DFT results

Task: estimate the DFT (LDA) result for Ti2B (space group R3m).
Answer: calculated bandgap 0.00 eV